r²SCAN with HSE06 band edges predicts that GdB2 on O-terminated diamond(110) (remark: this method failed its lab check; 4f levels left out) has a Schottky barrier to the conduction band of 2.40 eV and a Schottky barrier to the valence band of 2.89 eV. r²SCAN+rVV10 gives a film of SrBi2Ta2O9 (100) [Cmc2_1] on GaAs (100) [F-43m] a shortest nearest-neighbour distance across the interface of 1.89 Å and an interfacial dipole of 0.27 eV. r²SCAN+rVV10 gives a film of ThNi2 (10-11) [P6/mmm] on SiC (110) [F-43m] a shortest nearest-neighbour distance across the interface of 2.03 Å and an interfacial dipole of -1.87 eV. r²SCAN+rVV10 predicts that a film of SiO2 (101) [P4_12_12] on MoSe2 monolayer (remark: this method missed its lab check) has an out-of-plane electronic dielectric constant of the film of 2.26.